Simulation summary

Calculations on intact adsorbed trisilylamine on Si0.5Ge0.5(100)-p(2×2) (clean, asymmetric-dimer model) (at a coverage of 0.82/nm²) with r2SCAN on r2SCAN+rVV10 geometries (remark: one random arrangement of the alloy; at best metastable, as a reacted form is lower) yield a ΔE_vac relative to the adsorbate-free surface of -0.85 eV.
With r2SCAN with semicore states, we obtain for an O atom (bonded to 3 Ga at 1.90 to 2.10 Å) in In-Ga-O in the amorphous phase (In:Ga at. ratio 1:5) (pristine structure from quench run 5) (remark: such values missed their lab check; a learned potential made the glass) a ¹⁷O QCC (C_Q) of -3.34 MHz.
With DFT-HSE06, we obtain for a scandium-on-hafnium substitution (Sc_Hf) in ferroelectric orthorhombic HfO2 (charge 0, spin 1/2, about C1 symmetry, nucleus: Sc with 7 O at 2.11 to 2.31 Å, part of the defect, 2.16 Å from the atom with the most spin) (remark: a lower, rearranged state exists; the electron may be partly the host's own) a net unpaired spin inside the atomic Voronoi polyhedron of -0.010 electrons, a s-projected spin magnetization within the atom's PAW sphere of -0.001 electrons, a local p-channel spin population (PAW-sphere projection) of -0.002 electrons and an integrated d spin density inside the atomic PAW sphere of -0.010 electrons.
With r2SCAN+rVV10 on rev-vdW-DF2 geometries, we obtain for an ordered monolayer of the thiol C6H6S (R-SH → RS* + H*, R = phenyl, H* on a surface anion) on bare tetragonal SrTiO3(001), TiO2-ended (packing density 3.3 molecules/nm², 1 per supercell) (remark: this kind of calculation missed its lab check; such changes were mostly too negative) a WF shift vs. uncoated substrate (flat-band vacuum-level step) of 0.13 eV.
With PBEsol on r2SCAN geometries, we obtain for In migration by the interstitial mechanism in IrO2 (P42/mnm) (remark: not checked against measurements; a structure wasn't relaxed in its final electronic state) a formation energy of the highest transition state for In migration, referenced to bulk In of 4.74 eV.
Calculations on the reaction of adsorbed H2O with adsorbed iodine to form adsorbed HI and adsorbed OH on Al/Cu-terminated η2-CuAl(001), with cell axes ordered b < c < a with rev-vdW-DF2 (remark: this method missed its lab check; a lower minimum lies just before the saddle) yield an E_act vs. separately adsorbed reactants of 1.08 eV.
With LC-ωPBE-D3(BJ)/SMD//B3LYP-D4, we obtain for the aqueous cleavage of the Ga-O bond of Ga(OH)2(H2O)-OSn(OH)3 (a cluster model of an oxide of In, Ga, Zn or Sn, such as IGZO or ITO) by acid hydrolysis with H3O⁺ (3 extra explicit H2O, [etchant] = 1 M, hydrolysis pathway) (remark: this method missed its lab check; includes the metal's uptake of water; the metal may hold too few waters; forms with a further bridge, which can be much lower, were left out) a free-energy level of the transition state relative to the separated reactants, Ga-O bond scission with H transfer, 25 °C of -21.2 kJ mol⁻¹ and a Gibbs free energy change from the separated reactants to the product complex at 25 °C of -55.2 kJ mol⁻¹.
With DFT (LDA), we obtain for rock salt Al0.75Sc0.25N with As on 2.08% of the anion sites (stress-free, one quasi-random Al36Sc12N47As cell) (remark: the same calculation in r2SCAN+rVV10 missed its lab check) a ΔE vs. wurtzite (B4) of 120.5 meV per formula unit.
Calculations on the vacancy–tin complex (V_In–Sn_Ga) in indium gallium zinc oxide (InGaZnO4) (P2/m, monoclinic) (cation-ordered structure, In site coordinated by 6 O, average distance 2.19 Å, total magnetic moment 1 μB for q = -1 and 0 μB for q = -2) with DFT-r2SCAN (remark: the same atoms are lower as another defect; this method missed its lab check) yield a (-/2-) double acceptor level above the valence band of 0.46 eV and a (-/2-) double acceptor level below the conduction band of 1.34 eV.
Calculations on the indium–iron complex (In_Ga–Fe_Ga) in wurtzite GaN (P63mc, hexagonal) (charge 0, spin 5/2, about Cs symmetry, nucleus: Ga with 4 N at 1.93 to 1.96 Å, 3.22 Å from the atom with the most spin, mean of 2 alike) with PBEsol on HSE06 geometries yield a ⁶⁹Ga quadrupole coupling constant of -4.03 MHz and a net unpaired spin inside the atomic Voronoi polyhedron of 0.015 electrons.
With PBEsol on r2SCAN geometries, we obtain for one impact of a neutral 50 eV Ar atom on pristine copper (111) surface (incidence angle 55° from the surface normal, impact parameters 1.03 and 1.82 Å to two top-layer Cu atoms, slab at 0 K, at peak force on the projectile) (remark: not checked against measurements; one trajectory, not a mean) a potential energy referenced to the undisturbed surface and a distant projectile of 13.04 eV.
Calculations on hydrolytic cleavage of the silicon–nitrogen bond of the SiBN model compound SiF3-NHBH2 facilitated by aqueous H3PO4 (associative attack at 1 molar etchant, with 3 more water molecules included explicitly) with B3LYP-D4/C-PCM (remark: this method missed its lab check; ωB97M-V's Si-N barriers are far below those from measured etch rates) yield a Gibbs energy change at 25 °C on going from the structure at the foot of the ωB97M-V barrier to the one at its top of 56.0 kJ mol⁻¹.
Calculations on the reaction Si3H8* + I* → SiH3SiH2SiH2* + HI* on Si-terminated tetragonal MoSi2(112) precovered with 5.6 I per nm² (1.24 nm² cell) with r2SCAN+rVV10//rev-vdW-DF2 (remark: the same calculation in rev-vdW-DF2 missed its lab check on clean surfaces' barriers; the surface itself rearranges; the layer rearranges into a higher form than its reference, and a lower one may exist; the barrier may be far too high, as the path may not begin at the reactant's lowest pose; the search may have missed a lower arrangement of the layer) yield an E_act vs. separately adsorbed reactants of 1.50 eV and an E_a of the reverse step, with the products adsorbed apart as the reference of 0.92 eV.
With rev-vdW-DF2, we obtain for the band of the antisymmetric C-H stretch of CH3 bonded to N (the higher in wavenumber of 2 such; 2 modes per cell) at the reacting site after the step SiMe3(NMe2) → SiMe3* + NMe2* on bare β-Ga2O3(010) (1.4 nm² cell) (remark: not checked against measurements; the product may have lower forms) an IR intensity per cell with the field normal to the surface of 5.7 km/mol.
With optB88-vdW//rev-vdW-DF2, we obtain for the reaction Hf(NH2)(Cp)* → HfCp(NH)* + H* on Hf/N-terminated HfN(100) (remark: this method puts whole depositions too far uphill) an energy change of the surface reaction, each species adsorbed on its own of -0.35 eV.
With r2SCAN+rVV10, we obtain for the band of the N-H stretch of hydrogen-bonded NH bonded to two Si (one mode per cell) at the reacting site after the step N-HfCl(NH2)2* + NH3 → N-Hf(NH2)3* + HCl (earlier: HfCl4 binds at N-H and loses Cl as HCl, then NH3 replaces the grafted group's Cl with NH2, releasing HCl (twice)) on β-Si3N4(0001) with 6.0 NH2 and 6.0 NH per nm² (1.5 nm² cell) (remark: not checked against measurements; the product may have lower forms) an IR intensity per cell with the field normal to the surface of 20 km/mol.